Relaxed structures from a DFT study of interstitial H in amorphous In-Ga-Sn-Zn oxide (In:Ga:Sn:Zn = 2:1:1:2)

They can include metastable forms and reference structures, such as a clean host or a free molecule. Learned potentials proposed many of the starting structures, and made any amorphous part.

A periodic cell (Ga10HIn20O85Sn10Zn20, charge +1), relaxed in r2SCAN:
146
Lattice="12.1197 0 0 0 12.1197 0 0 0 12.1197" pbc="T T T"
In 7.644 11.076 0.097
Zn 2.227 0.034 0.245
In 1.401 2.946 0.221
O 6.926 7.13 0.221
Ga 8.84 7.239 0.171
O 4.644 5.347 0.447
Zn 0.217 6.796 0.381
O 9.01 9.226 0.424
Zn 5.567 8.373 0.617
O 6.936 0.941 0.674
O 11.497 2.981 0.727
O 4.362 11.752 0.709
Zn 4.998 1.536 0.807
O 2.144 6.88 1.201
Zn 8.348 3.001 1.426
O 2.223 10.266 1.42
O 6.912 4.443 1.544
O 11.869 8.257 1.747
O 9.524 1.369 1.841
Ga 0.363 10.025 1.778
O 9.274 6.791 1.898
O 10.938 11.087 1.946
Ga 5.023 4.349 1.954
Zn 2.671 8.459 2.039
O 2.031 3.688 2.087
Ga 11.091 4.003 2.144
Ga 9.405 9.999 2.141
O 7.766 10.792 2.157
O 11.906 5.635 2.33
O 4.713 8.833 2.269
Zn 4.08 10.765 2.316
O 4.806 2.608 2.4
Zn 7.853 0.554 2.568
Zn 1.892 5.607 2.632
O 9.35 4.136 2.736
O 1.129 0.94 2.798
Zn 7.889 5.698 2.78
Sn 10.862 7.226 3.133
In 11.058 0.803 3.155
O 4.346 5.569 3.163
O 9.805 9.013 3.627
Sn 1.447 2.743 3.731
O 11.543 2.992 3.73
O 6.833 7.085 3.846
O 0.746 10.146 3.77
Zn 4.939 1.379 3.899
Sn 4.838 7.589 3.897
O 2.752 7.848 3.913
O 4.015 11.798 3.926
O 6.994 1.225 4.158
O 9.319 11.872 4.275
O 1.884 4.673 4.478
O 9.653 6.454 4.63
In 1.808 11.924 4.591
In 9.807 4.31 4.808
O 7.548 4.568 4.809
O 12.11 7.456 4.776
Zn 8.337 8.061 4.758
In 3.95 4.522 4.981
O 11.81 0.233 5.087
In 10.677 10.476 5.149
Sn 1.465 8.83 5.194
O 2.181 1.82 5.345
O 4.826 2.726 5.329
Zn 6.774 2.922 5.353
O 4.93 8.936 5.424
O 4.833 6.332 5.572
Zn 4.717 10.838 5.583
Sn 8.034 0.284 5.707
Ga 6.686 5.967 5.683
O 2.551 10.445 5.978
O 11.409 5.09 6.219
O 9.433 9.072 6.219
O 9.691 2.836 6.25
O 6.848 10.895 6.28
Zn 10.992 1.327 6.446
In 1.335 5.407 6.381
O 12.074 9.606 6.39
In 10.738 7.329 6.477
O 7.474 7.37 6.531
O 2.041 7.452 6.656
Zn 4.069 7.84 6.72
O 7.015 1.611 6.813
O 4.428 0.075 7.032
Zn 3.777 2.01 6.957
O 3.179 4.471 6.964
O 9.611 0.02 7.056
H 0.867 2.499 7.101
O 6.326 4.988 7.324
In 7.789 9.319 7.485
O 0.065 2.398 7.646
In 10.436 4.09 7.811
O 9.701 6.246 7.991
In 2.834 11.213 8.131
Ga 12.097 9.92 8.221
O 0.681 11.692 8.247
In 6.166 0.014 8.257
Zn 7.048 2.919 8.305
O 11.771 7.941 8.342
O 5.016 2.993 8.415
Sn 4.53 5.045 8.422
O 1.047 5.653 8.448
In 7.691 6.14 8.527
O 4.018 7.098 8.462
Ga 1.535 7.493 8.586
O 2.68 1.264 8.723
O 1.785 9.386 8.798
O 8.515 4.048 8.907
O 7.734 10.852 8.911
O 4.758 10.212 9.039
O 7.353 8.115 9.149
Sn 9.353 12.058 9.127
O 10.531 10.299 9.182
O 7.819 1.296 9.308
Sn 0.687 1.191 9.428
Zn 10.779 6.754 9.549
O 10.76 1.322 9.687
In 5.382 8.204 9.729
O 11.03 4.619 9.817
O 5.927 5.887 9.849
Ga 0.874 4.675 9.953
O 3.323 4.654 10.003
In 3.927 2.477 10.143
O 5.332 0.685 10.16
O 1.258 2.936 10.187
O 1.504 7.335 10.507
Ga 9.399 4.093 10.57
O 2.72 11.187 10.653
Sn 4.68 11.112 10.918
Zn 7.181 1.838 11.03
In 2.011 9.272 11.025
O 5.921 3.282 11.212
In 10.539 9.64 11.161
O 8.501 5.533 11.271
O 10.539 7.433 11.311
O 9.413 11.664 11.253
O 4.014 8.204 11.369
In 3.036 6.162 11.526
O 6.137 9.881 11.509
O 0.567 0.812 11.577
O 8.971 2.726 11.669
O 1.088 5.074 11.739
Sn 6.473 5.189 11.685
O 0.268 9.972 11.897
In 10.571 1.248 11.969
O 3.215 1.901 12.018

A periodic cell (Ga10HIn20O85Sn10Zn20, charge +1), relaxed in HSE06:
146
Lattice="12.1197 0 0 0 12.1197 0 0 0 12.1197" pbc="T T T"
In 7.662 11.079 0.12
Zn 2.247 0.07 0.189
In 1.397 2.963 0.209
O 6.936 7.13 0.218
Ga 8.843 7.247 0.173
O 4.654 5.346 0.439
Zn 0.24 6.8 0.391
O 9.027 9.238 0.431
Zn 5.566 8.37 0.612
O 6.942 0.926 0.674
O 11.506 2.975 0.735
O 4.322 11.775 0.699
Zn 5.002 1.545 0.793
O 2.159 6.845 1.203
Zn 8.375 3.017 1.415
O 2.236 10.193 1.371
O 6.919 4.453 1.536
O 9.545 1.364 1.841
O 11.886 8.245 1.759
Ga 0.381 10.013 1.775
O 9.288 6.81 1.9
Ga 5.038 4.357 1.951
O 10.958 11.068 1.973
O 1.996 3.66 2.1
Zn 2.671 8.415 2.067
Ga 9.426 9.991 2.148
Ga 11.108 3.993 2.157
O 7.795 10.791 2.164
O 4.711 8.813 2.278
Zn 4.042 10.754 2.298
O 4.817 2.616 2.383
O 11.902 5.632 2.35
Zn 7.877 0.548 2.584
Zn 1.884 5.575 2.636
O 9.364 4.141 2.736
O 1.115 0.936 2.822
Zn 7.897 5.711 2.762
Sn 10.87 7.229 3.138
In 11.066 0.785 3.152
O 4.35 5.556 3.168
O 9.815 9.013 3.639
Sn 1.429 2.73 3.746
O 11.54 2.986 3.741
O 6.825 7.076 3.839
O 0.821 10.142 3.751
Zn 4.929 1.379 3.883
Sn 4.84 7.585 3.901
O 2.758 7.835 3.944
O 4.003 11.793 3.917
O 6.99 1.215 4.166
O 9.306 11.875 4.298
O 1.881 4.649 4.499
O 9.666 6.448 4.622
In 1.798 11.919 4.602
Zn 8.341 8.048 4.75
In 9.799 4.321 4.802
O 7.552 4.56 4.823
O 12.094 7.49 4.779
In 3.941 4.524 4.984
O 11.791 0.217 5.082
Sn 1.462 8.839 5.198
In 10.644 10.482 5.18
O 2.168 1.805 5.341
O 4.812 2.73 5.318
Zn 6.762 2.91 5.347
O 4.923 8.924 5.42
O 4.837 6.323 5.555
Zn 4.683 10.826 5.58
Sn 8.012 0.271 5.713
Ga 6.684 5.965 5.672
O 2.545 10.447 5.991
O 11.418 5.12 6.234
O 9.434 9.067 6.234
O 9.706 2.875 6.253
O 6.845 10.885 6.278
Zn 10.976 1.338 6.436
In 1.343 5.409 6.4
O 12.077 9.638 6.383
In 10.737 7.328 6.472
O 7.476 7.371 6.506
O 2.019 7.459 6.663
Zn 4.043 7.812 6.701
O 7.014 1.6 6.817
Zn 3.799 1.995 6.963
O 3.189 4.501 6.966
O 9.593 0.036 7.057
O 4.43 0.057 7.061
H 0.865 2.47 7.094
O 6.314 5.007 7.323
In 7.775 9.314 7.468
O 0.067 2.386 7.638
In 10.418 4.125 7.8
O 9.676 6.261 7.981
Ga 12.102 9.933 8.218
In 2.834 11.218 8.16
In 6.171 -0.001 8.27
Zn 7.052 2.905 8.315
O 11.761 7.949 8.325
O 0.703 11.695 8.271
O 5.017 3.002 8.412
Sn 4.536 5.048 8.425
O 1.059 5.665 8.462
In 7.67 6.149 8.507
O 4.037 7.086 8.452
Ga 1.512 7.505 8.598
O 2.678 1.276 8.744
O 1.775 9.388 8.811
O 8.508 4.058 8.899
O 7.747 10.85 8.883
O 7.307 8.116 9.108
O 4.765 10.211 9.063
Sn 9.353 12.054 9.125
O 10.544 10.315 9.19
O 7.818 1.28 9.315
Sn 0.683 1.206 9.419
Zn 10.752 6.777 9.536
O 10.761 1.301 9.683
In 5.356 8.201 9.711
O 11.009 4.634 9.798
O 5.94 5.879 9.847
O 3.348 4.65 10.006
Ga 0.84 4.682 9.952
In 3.941 2.485 10.134
O 5.328 0.68 10.158
O 1.218 2.949 10.185
O 1.516 7.349 10.521
Ga 9.383 4.103 10.558
O 2.74 11.169 10.644
Sn 4.692 11.116 10.927
Zn 7.197 1.837 11.042
In 2.013 9.278 11.05
O 5.944 3.29 11.209
In 10.537 9.653 11.16
O 8.5 5.525 11.291
O 10.511 7.457 11.292
O 9.409 11.671 11.253
O 4.027 8.192 11.358
In 3.042 6.155 11.518
O 6.139 9.915 11.546
O 0.567 0.819 11.556
O 8.992 2.73 11.661
O 1.086 5.079 11.728
Sn 6.477 5.195 11.681
O 0.258 9.962 11.898
In 10.578 1.257 11.953
O 3.21 1.937 11.996

A periodic cell (Ga10In20O85Sn10Zn20), relaxed in r2SCAN:
145
Lattice="12.1197 0 0 0 12.1197 0 0 0 12.1197" pbc="T T T"
In 7.668 11.073 0.123
Zn 2.254 0.079 0.244
O 0.536 0.885 0.191
O 6.939 7.121 0.219
Ga 8.851 7.234 0.184
In 1.33 2.881 0.296
Zn 0.259 6.766 0.394
O 9.018 9.223 0.45
O 4.667 5.339 0.467
O 11.345 3.241 0.558
Zn 5.57 8.349 0.64
O 6.934 0.92 0.695
O 4.312 11.771 0.719
Zn 5.003 1.555 0.805
O 2.163 6.813 1.242
O 2.272 10.109 1.313
Zn 8.397 2.993 1.423
O 6.928 4.426 1.565
O 11.878 8.246 1.726
Ga 0.403 10.011 1.755
O 9.58 1.362 1.853
O 9.275 6.799 1.916
Ga 5.04 4.333 1.973
O 10.965 11.028 2.008
O 1.985 3.656 2.135
Ga 11.095 4.013 2.145
Zn 2.678 8.384 2.102
Ga 9.418 9.985 2.175
O 7.789 10.796 2.184
O 4.727 8.806 2.299
Zn 4.061 10.73 2.306
O 4.8 2.596 2.419
O 11.911 5.641 2.383
Zn 7.901 0.56 2.591
O 9.352 4.14 2.747
Zn 1.863 5.565 2.685
Zn 7.892 5.694 2.801
O 1.202 0.897 2.915
In 11.142 0.75 3.125
Sn 10.868 7.245 3.139
O 4.381 5.546 3.192
O 11.563 2.958 3.702
O 9.811 9.017 3.673
O 0.916 10.108 3.726
Sn 1.471 2.703 3.8
Zn 4.949 1.361 3.921
O 6.851 7.098 3.859
Sn 4.863 7.571 3.929
O 4.076 11.747 3.932
O 2.781 7.772 3.963
O 7.017 1.24 4.169
O 9.331 11.884 4.286
O 1.893 4.629 4.542
O 9.653 6.468 4.636
In 1.861 11.877 4.644
In 9.802 4.338 4.801
O 7.535 4.592 4.796
O 12.107 7.475 4.763
Zn 8.351 8.062 4.784
In 3.968 4.51 5.003
O 11.831 0.203 5.1
Sn 1.484 8.79 5.21
O 2.312 1.758 5.344
O 4.872 2.727 5.344
In 10.634 10.515 5.257
Zn 6.816 2.929 5.366
O 4.951 8.903 5.468
O 4.851 6.312 5.604
Zn 4.768 10.809 5.599
Sn 8.062 0.316 5.723
Ga 6.699 5.968 5.714
O 2.59 10.384 6.017
O 9.577 2.838 6.175
O 11.389 5.121 6.222
Zn 11.009 1.443 6.327
O 9.449 9.059 6.272
O 6.891 10.899 6.283
O 12.091 9.592 6.388
In 1.326 5.247 6.493
In 10.771 7.311 6.485
O 7.482 7.376 6.55
O 2.02 7.387 6.69
Zn 4.032 7.802 6.736
O 7.016 1.605 6.839
Zn 3.758 2 6.926
O 3.225 4.434 6.997
O 4.461 0.034 7.055
O 9.664 0.041 7.051
O 6.367 4.983 7.349
O 12.025 2.609 7.527
In 7.787 9.306 7.506
In 10.422 4.052 7.807
O 9.708 6.236 8
O 0.746 11.701 8.141
Ga 0.018 9.917 8.222
In 2.872 11.189 8.157
In 6.205 0.014 8.265
Zn 7.085 2.913 8.331
Sn 4.565 5.019 8.449
O 11.789 7.923 8.354
O 5.075 2.987 8.452
O 1.069 5.62 8.528
O 4.035 7.068 8.489
O 2.71 1.352 8.607
In 7.719 6.125 8.564
Ga 1.536 7.473 8.629
O 1.79 9.38 8.833
Sn 0.669 1.412 8.928
O 7.772 10.845 8.917
O 8.551 4.029 8.953
O 4.773 10.184 9.076
Sn 9.408 12.045 9.136
O 7.359 8.102 9.177
O 10.573 10.29 9.174
O 7.869 1.278 9.315
Zn 10.8 6.725 9.559
O 10.905 1.193 9.759
O 11.039 4.636 9.845
In 5.387 8.178 9.755
O 5.951 5.858 9.875
Ga 0.86 4.587 9.999
O 3.328 4.614 10.008
In 3.941 2.469 10.145
O 5.348 0.67 10.159
O 1.159 2.811 10.241
Ga 9.455 4.072 10.635
O 1.51 7.355 10.567
O 2.723 11.225 10.634
Sn 4.686 11.11 10.94
Zn 7.189 1.81 11.035
In 2.027 9.296 11.101
In 10.536 9.635 11.164
O 5.934 3.257 11.252
O 8.523 5.5 11.32
O 10.526 7.437 11.307
O 9.428 11.652 11.261
O 4.033 8.173 11.391
In 3.045 6.128 11.542
O 6.135 9.891 11.561
O 8.945 2.666 11.654
Sn 6.497 5.162 11.712
O 1.145 5.033 11.752
O 0.251 10.026 11.884
In 10.625 1.257 11.992
O 3.236 1.947 12.008

A periodic cell (Ga10HIn20O85Sn10Zn20, charge -1), relaxed in r2SCAN:
146
Lattice="12.1197 0 0 0 12.1197 0 0 0 12.1197" pbc="T T T"
Zn 1.775 0.095 0.009
O 6.939 7.143 0.229
Ga 8.858 7.254 0.154
In 7.563 11.276 0.197
In 1.244 3.036 0.259
O 11.175 3.501 0.331
O 9.022 9.209 0.41
O 4.64 5.439 0.484
Zn 0.185 6.722 0.461
Zn 5.645 8.447 0.647
O 0.239 1.091 0.683
O 7.007 1.156 0.822
Zn 4.914 1.573 0.835
O 4.761 11.723 0.803
O 2.128 6.932 1.171
Zn 8.172 2.84 1.478
O 2.275 10.291 1.475
O 6.843 4.448 1.608
O 11.821 8.25 1.704
Ga 0.436 9.962 1.829
O 9.638 1.371 1.867
O 9.293 6.734 1.869
O 2.063 3.835 2.019
Ga 10.984 4.051 2.046
Ga 4.934 4.378 1.971
Zn 2.8 8.483 1.956
O 10.975 10.976 2.006
Ga 9.413 9.944 2.096
O 7.819 10.82 2.178
O 11.901 5.644 2.327
O 4.762 8.863 2.285
Zn 3.965 10.938 2.342
O 4.679 2.642 2.427
Zn 1.908 5.737 2.742
Zn 8.158 0.487 2.836
In 11.459 0.8 2.798
O 9.281 4.07 2.753
Zn 7.887 5.684 2.789
O 1.559 0.914 2.952
Sn 10.85 7.217 3.128
O 4.275 5.592 3.197
O 11.698 2.936 3.422
O 9.766 8.968 3.595
Sn 1.604 2.797 3.654
O 6.842 7.08 3.846
O 0.757 10.136 3.784
Zn 5.069 1.422 3.901
Sn 4.855 7.612 3.901
O 2.761 7.831 3.859
O 4.124 11.864 4.003
O 7.088 1.304 4.237
O 9.243 11.777 4.388
O 1.852 4.651 4.572
O 9.654 6.422 4.613
O 12.105 7.496 4.724
In 9.752 4.262 4.798
O 7.54 4.588 4.846
Zn 8.358 8.05 4.79
In 1.842 12.017 4.78
O 11.801 0.278 4.898
In 10.747 10.453 4.997
In 3.907 4.591 5.061
Sn 1.508 8.816 5.183
O 4.835 2.778 5.328
O 4.98 8.963 5.409
O 2.075 2.029 5.472
Zn 6.78 2.956 5.454
O 4.852 6.355 5.593
Zn 4.841 10.875 5.583
Ga 6.693 5.987 5.716
Sn 8.117 0.37 5.844
O 2.61 10.472 5.956
O 9.603 2.708 6.155
O 11.341 4.941 6.169
O 9.514 9.036 6.203
Zn 11.117 1.343 6.35
O 12.101 9.636 6.324
In 10.823 7.215 6.423
O 6.895 10.948 6.371
O 7.465 7.407 6.536
In 1.173 4.217 6.631
O 2.187 7.618 6.671
Zn 4.133 7.886 6.747
O 6.985 1.636 6.906
Zn 3.858 2.079 7.008
O 4.464 0.095 7.058
O 3.263 4.289 7.06
O 9.696 0.105 7.15
O 6.362 4.986 7.348
In 7.894 9.309 7.486
O 12.1 2.631 7.589
In 10.328 3.988 7.826
O 0.652 11.861 7.804
O 9.696 6.205 7.933
Ga 12.11 10.052 8.112
In 2.828 11.272 8.069
O 1.066 5.53 8.312
O 11.778 7.928 8.261
In 6.172 12.068 8.329
Zn 7.095 2.895 8.412
Ga 1.491 7.43 8.387
Sn 4.59 5.023 8.491
O 4.218 7.071 8.459
O 2.704 1.356 8.64
O 5.102 3 8.562
In 7.726 6.1 8.581
O 1.712 9.546 8.771
O 7.816 10.814 8.927
O 8.552 4.023 9.026
Sn 0.641 1.324 9.096
O 4.763 10.236 9.093
O 7.424 8.086 9.165
O 10.663 10.397 9.236
Sn 9.372 12.085 9.184
O 7.762 1.233 9.384
Zn 10.777 6.77 9.493
O 10.714 1.416 9.731
O 11.042 4.713 9.792
In 5.463 8.237 9.763
Ga 0.874 4.697 9.919
O 5.992 5.81 9.912
O 3.301 4.636 10.016
O 5.296 0.67 10.225
In 3.864 2.453 10.202
O 1.13 2.918 10.243
O 1.652 7.311 10.266
H 0.789 0.256 10.488
Ga 9.561 4.131 10.756
O 2.748 11.161 10.806
In 2 9.238 10.906
Zn 7.057 1.883 11.048
Sn 4.688 11.084 11.02
In 10.576 9.684 11.205
O 8.524 5.542 11.324
O 10.562 7.469 11.262
O 9.394 11.686 11.305
O 5.755 3.26 11.395
O 4.051 8.258 11.375
In 3.05 6.196 11.504
O 6.249 9.9 11.482
O 8.792 2.757 11.666
O 1.113 5.161 11.687
Sn 6.485 5.174 11.764
In 10.446 1.395 11.944
O 0.344 10.031 11.908
O 3.039 1.805 12.022

A periodic cell (Ga10HIn20O85Sn10Zn20, charge -1), relaxed in HSE06:
146
Lattice="12.1197 0 0 0 12.1197 0 0 0 12.1197" pbc="T T T"
Ga 8.823 7.306 0.13
O 6.929 7.151 0.237
In 7.612 11.259 0.207
In 1.263 3.04 0.281
O 11.253 3.474 0.413
O 9.011 9.281 0.445
O 4.653 5.41 0.487
Zn 0.339 6.616 0.645
Zn 5.627 8.456 0.642
O 0.25 1.067 0.659
O 7.032 1.131 0.793
Zn 4.941 1.578 0.816
O 4.679 11.753 0.789
O 2.24 6.828 1.231
O 2.279 10.159 1.422
Zn 8.219 2.864 1.46
O 6.869 4.454 1.599
O 11.876 8.197 1.698
O 9.321 6.765 1.832
Ga 0.44 9.94 1.795
O 9.662 1.372 1.858
Ga 4.973 4.366 1.979
Zn 2.802 8.418 2.023
O 2.052 3.771 2.076
Ga 11.029 4.02 2.109
Ga 9.404 9.973 2.13
O 10.996 10.952 2.054
O 7.814 10.846 2.199
O 4.764 8.824 2.309
Zn 3.922 10.911 2.313
O 4.73 2.628 2.415
O 11.921 5.623 2.414
Zn 7.917 5.714 2.744
Zn 8.179 0.505 2.837
In 11.483 0.785 2.771
O 9.312 4.085 2.772
Zn 2.024 5.664 2.814
O 1.543 0.882 2.948
Sn 10.852 7.221 3.125
O 4.276 5.546 3.217
O 11.71 2.894 3.48
O 9.781 8.964 3.596
Sn 1.601 2.735 3.703
O 6.837 7.058 3.838
O 0.814 10.113 3.771
Zn 5.048 1.394 3.899
Sn 4.864 7.594 3.916
O 2.768 7.779 3.917
O 4.114 11.824 3.984
O 7.085 1.27 4.247
O 9.23 11.745 4.4
O 1.874 4.576 4.626
O 9.648 6.436 4.591
O 12.076 7.531 4.733
In 9.732 4.311 4.813
Zn 8.354 8.053 4.781
In 1.833 11.963 4.762
O 11.793 0.267 4.884
O 7.541 4.572 4.871
In 10.75 10.454 4.993
In 3.928 4.556 5.089
Sn 1.501 8.807 5.198
O 4.85 2.759 5.331
O 2.165 1.907 5.445
Zn 6.797 2.917 5.438
O 4.964 8.929 5.417
O 4.856 6.329 5.583
Zn 4.792 10.842 5.583
Ga 6.697 5.981 5.708
Sn 8.078 0.299 5.835
O 2.604 10.447 5.971
O 9.629 2.788 6.173
O 11.347 5.016 6.184
O 9.505 9.048 6.206
Zn 11.089 1.384 6.301
O 12.102 9.669 6.319
In 10.805 7.246 6.422
O 6.867 10.904 6.359
O 7.461 7.412 6.508
In 1.168 4.343 6.675
O 2.14 7.613 6.701
Zn 4.087 7.84 6.731
O 6.997 1.592 6.9
Zn 3.816 2.043 6.983
O 4.454 0.062 7.086
O 9.673 0.15 7.126
O 3.249 4.315 7.072
O 6.346 5.008 7.349
In 7.877 9.308 7.474
O 0.007 2.683 7.554
In 10.333 4.029 7.809
O 0.685 11.883 7.812
O 9.651 6.214 7.9
Ga 12.108 10.09 8.106
In 2.816 11.274 8.092
O 11.754 7.946 8.249
In 6.166 12.065 8.335
Zn 7.087 2.881 8.387
O 1.057 5.567 8.383
Ga 1.461 7.475 8.433
O 5.103 3.009 8.539
Sn 4.594 5.023 8.494
O 4.216 7.055 8.455
In 7.691 6.125 8.558
O 2.705 1.383 8.655
O 1.686 9.556 8.795
O 7.83 10.841 8.881
O 8.534 4.036 8.983
Sn 0.649 1.374 9.058
O 7.357 8.103 9.123
O 4.765 10.238 9.119
O 10.662 10.45 9.21
Sn 9.375 12.118 9.155
O 7.766 1.245 9.381
Zn 10.707 6.813 9.455
O 10.728 1.429 9.698
In 5.418 8.244 9.741
O 10.99 4.747 9.799
O 5.994 5.811 9.908
O 3.343 4.631 10.029
Ga 0.793 4.706 9.959
O 5.296 0.672 10.213
In 3.903 2.472 10.185
O 1.071 2.937 10.257
O 1.668 7.346 10.309
H 0.777 0.276 10.435
Ga 9.469 4.152 10.678
O 2.76 11.153 10.783
In 1.978 9.263 10.956
Sn 4.696 11.103 11.024
Zn 7.094 1.88 11.057
O 10.327 7.604 11.113
In 10.529 9.728 11.171
O 8.482 5.535 11.333
O 9.4 11.722 11.277
O 5.794 3.264 11.381
O 4.066 8.242 11.373
In 3.082 6.193 11.486
O 6.243 9.942 11.518
O 8.848 2.767 11.658
O 1.137 5.163 11.7
Sn 6.479 5.184 11.758
In 10.487 1.423 11.919
O 0.291 10.026 11.9
Zn 1.786 0.189 11.993
O 3.043 1.853 11.982

A periodic cell (Ga10In20O85Sn10Zn20), relaxed in r2SCAN:
145
Lattice="12.1197 0 0 0 12.1197 0 0 0 12.1197" pbc="T T T"
O 6.926 7.145 0.249
Ga 8.845 7.245 0.162
In 7.64 11.263 0.153
In 1.292 2.969 0.296
O 11.283 3.387 0.431
O 8.997 9.214 0.405
Zn 2.174 0.081 0.477
O 4.627 5.401 0.487
Zn 0.194 6.715 0.451
O 0.371 0.963 0.589
Zn 5.632 8.455 0.64
O 6.979 1.115 0.777
Zn 4.978 1.611 0.85
O 4.39 11.82 0.81
O 2.123 6.884 1.207
Zn 8.235 2.847 1.461
O 2.259 10.253 1.49
O 6.863 4.438 1.593
O 11.821 8.212 1.719
O 9.665 1.343 1.843
Ga 0.41 9.931 1.803
O 9.28 6.726 1.873
Ga 4.954 4.373 1.991
Zn 2.761 8.445 1.995
O 10.966 10.95 2.02
O 2.093 3.783 2.066
Ga 11.043 3.995 2.109
Ga 9.391 9.936 2.109
O 7.81 10.836 2.161
O 4.753 8.856 2.299
O 11.901 5.615 2.385
Zn 4.105 10.799 2.401
O 4.727 2.638 2.465
Zn 1.875 5.669 2.74
Zn 8.192 0.486 2.836
In 11.509 0.765 2.755
O 9.313 4.051 2.757
Zn 7.864 5.695 2.779
O 1.616 0.854 2.875
Sn 10.837 7.205 3.139
O 4.293 5.588 3.211
O 11.75 2.857 3.468
O 9.756 8.966 3.603
Sn 1.658 2.719 3.686
O 0.761 10.116 3.796
Zn 5.069 1.392 3.926
O 6.831 7.088 3.859
Sn 4.845 7.595 3.924
O 2.761 7.827 3.891
O 4.174 11.803 4.018
O 7.101 1.274 4.24
O 9.263 11.771 4.392
O 1.866 4.592 4.59
O 9.616 6.451 4.619
O 12.068 7.518 4.748
In 1.9 11.929 4.712
In 9.705 4.331 4.797
O 7.509 4.593 4.84
Zn 8.339 8.076 4.794
O 11.844 0.28 4.882
In 10.777 10.456 4.995
In 3.934 4.562 5.06
Sn 1.494 8.792 5.215
O 4.872 2.766 5.346
O 2.226 1.86 5.416
Zn 6.815 2.928 5.44
O 4.975 8.931 5.446
O 4.842 6.339 5.616
Zn 4.848 10.841 5.631
Ga 6.685 5.993 5.733
Sn 8.1 0.312 5.84
O 2.617 10.428 5.992
Zn 11.04 1.437 6.181
O 9.585 2.796 6.16
O 11.315 5.048 6.175
O 9.506 9.064 6.215
O 12.115 9.674 6.36
O 6.886 10.909 6.38
In 10.79 7.27 6.453
In 1.163 4.455 6.622
O 7.482 7.399 6.553
O 2.123 7.528 6.676
Zn 4.068 7.851 6.743
O 6.996 1.602 6.906
Zn 3.837 2.041 6.962
O 4.471 0.068 7.098
O 9.72 0.152 7.128
O 3.235 4.306 7.052
O 12.116 2.705 7.448
O 6.345 5.01 7.372
In 7.884 9.302 7.509
In 10.317 4.064 7.8
O 9.68 6.245 7.987
In 2.857 11.219 8.114
O 0.725 11.778 8.055
Ga 12.118 9.958 8.171
O 11.797 7.922 8.29
In 6.194 12.087 8.345
Zn 7.077 2.894 8.388
O 1.043 5.548 8.407
O 5.094 3 8.53
Sn 4.559 5.022 8.487
O 4.089 7.066 8.484
Ga 1.538 7.436 8.467
O 2.713 1.384 8.638
In 7.694 6.135 8.602
O 1.755 9.459 8.792
Sn 0.682 1.452 8.892
O 7.825 10.833 8.931
O 8.526 4.031 8.988
O 4.717 10.238 9.139
O 7.344 8.118 9.181
O 10.62 10.322 9.213
Sn 9.426 12.065 9.159
O 7.849 1.258 9.377
Zn 10.806 6.758 9.523
O 10.93 1.246 9.746
O 11.026 4.655 9.803
In 5.376 8.223 9.757
O 5.93 5.858 9.916
Ga 0.86 4.635 9.97
O 3.277 4.613 10.019
O 5.325 0.68 10.229
In 3.917 2.471 10.203
O 1.091 2.829 10.26
O 1.607 7.325 10.373
Ga 9.477 4.13 10.682
O 2.646 11.271 10.794
Zn 7.121 1.879 11.038
In 1.998 9.284 10.956
Sn 4.612 11.138 11.027
In 10.558 9.651 11.195
O 5.834 3.278 11.332
O 8.486 5.553 11.282
O 10.545 7.438 11.287
O 9.447 11.692 11.28
O 4.029 8.272 11.407
In 3.031 6.178 11.525
O 6.164 10.001 11.582
O 8.88 2.73 11.658
O 1.117 5.099 11.72
Sn 6.465 5.19 11.756
In 10.556 1.371 11.94
O 0.3 9.967 11.92
O 3.132 1.916 12.045
